Computed values

Formula & System & Theory & Remark & Result \\
\hline
the reaction CH3CH2CHC* → CH3CHCHC* + H* on Ru(10-11) & - & harmonic transition-state theory on RPBE//rev-vdW-DF2 & - & log10 k_fwd (s⁻¹) at 200 °C 10.1; log10 k_fwd (s⁻¹) at 300 °C 10.6; log10 k_fwd (s⁻¹) at 400 °C 10.9; log10(k_rev/s⁻¹) at 300 °C, per site at unit coverages 7.0 \\
reaction Mo((CH3)3CN)2(N(CH3)2)2* → Mo((CH3)3CN)(N(CH3)2)2* + (CH3)3CN* on Mo(110) precovered with 3.4 C2H5 per nm² & 1.75 nm² cell & harmonic transition-state theory on RPBE//rev-vdW-DF2 & the layer rearranges into a higher form than its reference, and a lower one may exist; may be too fast, as any rise to the separated fragments isn't counted; the reactant is unbound in this method, so this means little & log10 k_fwd (s⁻¹) at 200 °C 7.0; log10 k_fwd (s⁻¹) at 300 °C 8.2; log10 k_fwd (s⁻¹) at 400 °C 9.0 \\